Computed values

Crystal; Space group; System; Functional; Electronic DOS in a window of about ±0.2 eV centered on the Fermi energy [states/eV per atom]
CaMgTa2N4; I-4m2, no. 119; -; PBE; 0.282
MoReS2Te2; P-6m2, no. 187; at 4.5 GPa; PBE+D3(BJ); 0.445